First-principles data

At the r2SCAN+U level, InCrSbO₆ [P4₂nm, No. 102] shows an ab-plane hole mass of 2.7 mₑ and an effective mass of holes in the c direction of 5.2 mₑ.

At the r2SCAN level, Y₅Ni₂Sn [I4/mcm, No. 140] shows a Fermi-level DOS including spin-orbit effects of 0.90 per eV per atom.

At the r2SCAN+rVV10 level, LiSrBrCl₂ [P2₁/m, No. 11] shows an electric field gradient (EFG) Vzz at lithium nuclei of -0.085 ×10²¹ V/m², a (Vxx − Vyy)/Vzz at the Li site of 0.79, a size of the Li NMR quadrupolar coupling CQ of 0.082 MHz, a highest Li NQR frequency of 0.045 MHz, an electric field gradient (EFG) Vzz at strontium nuclei of -1.60 ×10²¹ V/m² and a (Vxx − Vyy)/Vzz at the Sr site of 0.32.

According to r2SCAN, Ti₃V₃Ir₂ [Pmm2, No. 25] has a calculated band gap of 0.00 eV.